crystal  symmetry  system  method  result
wurtzite gallium nitride  P63mc  substitutional Sc on the Ga site paired with a native N interstitial, charge +1, Cs symmetry, local vibrational mode: the 2nd highest of 2, in a phonon gap  DFT (r2SCAN)  kinetic energy distribution (KED) fraction for the N atom in the defect 0.34; fraction of the mode's kinetic energy on one N atom 1.26 Å from the defect N atom 0.34; mode KE fraction on one Sc (2.10 Å from defect N) 0.09; mode KE fraction on one Ga (1.91 Å from defect N) 0.07; tilt of the defect N atom's oscillation direction away from the c-axis 50 degrees
3C-silicon carbide  -  substitutional B on the C site paired with H in an interstitial position, 3C polytype, charge 0, C2v symmetry, local vibrational mode: the highest of 3, mainly a stretch of B-H  DFT (r2SCAN)  kinetic energy distribution (KED) fraction for the H atom in the defect 0.92; kinetic energy distribution (KED) fraction for the B atom in the defect 0.08; tilt of the defect H atom's oscillation direction away from ⟨100⟩ 0 degrees